DFT results

According to r²SCAN, Hf$_{2}$Ag [I4/mmm, tetragonal] has a product of resistivity and electron mean free path in the ab plane of 19.47 10⁻¹⁶ Ω m² and a c-axis resistivity scaling figure of merit (ρ$_{0λ}$) of 25.50 10⁻¹⁶ Ω m². According to GGA-PBEsol, LaCuGa$_{2}$Al [I$\bar{4}$m2, tetragonal] has a product of resistivity and electron mean free path in the ab plane of 18.50 10⁻¹⁶ Ω m², a c-axis resistivity scaling figure of merit (ρ$_{0λ}$) of 25.12 10⁻¹⁶ Ω m², a Poisson's ratio ν$_{H}$ in the Hill approximation of 0.259, a longitudinal sound velocity v$_{l}$ (polycrystalline) of 4.929 km s⁻¹, a polycrystalline shear wave velocity of 2.810 km s⁻¹ and a θ$_{D}$ from the mean sound velocity of 350.6 K. At the GGA-PBEsol level, CaRuCoAs2 [I-4m2] shows a product of resistivity and electron mean free path in the ab plane of 18.67 10⁻¹⁶ Ω m², a c-axis resistivity scaling figure of merit (ρ$_{0λ}$) of 11.80 10⁻¹⁶ Ω m², a Poisson's ratio ν$_{H}$ in the Hill approximation of 0.274, a longitudinal sound velocity v$_{l}$ (polycrystalline) of 4.085 km s⁻¹, a polycrystalline shear wave velocity of 2.280 km s⁻¹ and a θ$_{D}$ from the mean sound velocity of 294.6 K. According to GGA-PBEsol, TiSi [P4/mmm] has a product of resistivity and electron mean free path in the ab plane of 9.911 10⁻¹⁶ Ω m² and a c-axis resistivity scaling figure of merit (ρ$_{0λ}$) of 8.619 10⁻¹⁶ Ω m². According to r²SCAN, BaAuIn [P$\bar{6}$m2, hexagonal] (constrained to the BaPdIn lattice) has a product of resistivity and electron mean free path in the ab plane of 17.27 10⁻¹⁶ Ω m² and a c-axis resistivity scaling figure of merit (ρ$_{0λ}$) of 13.00 10⁻¹⁶ Ω m². According to r²SCAN, TaAgCu2 [I4/mmm] (on the lattice of TaRuCu2) has a product of resistivity and electron mean free path in the ab plane of 8.277 10⁻¹⁶ Ω m² and a c-axis resistivity scaling figure of merit (ρ$_{0λ}$) of 15.04 10⁻¹⁶ Ω m². At the r²SCAN level, TaAl [P$\bar{6}$m2, hexagonal] shows a product of resistivity and electron mean free path in the ab plane of 8.890 10⁻¹⁶ Ω m² and a c-axis resistivity scaling figure of merit (ρ$_{0λ}$) of 27.21 10⁻¹⁶ Ω m². According to r²SCAN, RhCu$_{2}$ [P$\bar{3}$m1, trigonal] has a product of resistivity and electron mean free path in the ab plane of 6.655 10⁻¹⁶ Ω m² and a c-axis resistivity scaling figure of merit (ρ$_{0λ}$) of 7.977 10⁻¹⁶ Ω m². According to GGA-PBEsol, IrRu$_{2}$ [I4/mmm, tetragonal] has a product of resistivity and electron mean free path in the ab plane of 4.056 10⁻¹⁶ Ω m² and a c-axis resistivity scaling figure of merit (ρ$_{0λ}$) of 5.351 10⁻¹⁶ Ω m². At the r²SCAN level, Au [R$\bar{3}$m, rhombohedral] shows a product of resistivity and electron mean free path in the ab plane of 8.306 10⁻¹⁶ Ω m² and a c-axis resistivity scaling figure of merit (ρ$_{0λ}$) of 9.132 10⁻¹⁶ Ω m². According to GGA-PBEsol, ZnCu [P-6m2] has a product of resistivity and electron mean free path in the ab plane of 7.182 10⁻¹⁶ Ω m² and a c-axis resistivity scaling figure of merit (ρ$_{0λ}$) of 7.597 10⁻¹⁶ Ω m². At the GGA-PBEsol level, Zr$_{4}$TiZn [P4/mmm, tetragonal] shows a product of resistivity and electron mean free path in the ab plane of 9.498 10⁻¹⁶ Ω m², a c-axis resistivity scaling figure of merit (ρ$_{0λ}$) of 22.87 10⁻¹⁶ Ω m², a Poisson's ratio ν$_{H}$ in the Hill approximation of 0.358, a longitudinal sound velocity v$_{l}$ (polycrystalline) of 4.674 km s⁻¹, a polycrystalline shear wave velocity of 2.198 km s⁻¹ and a θ$_{D}$ from the mean sound velocity of 271.8 K.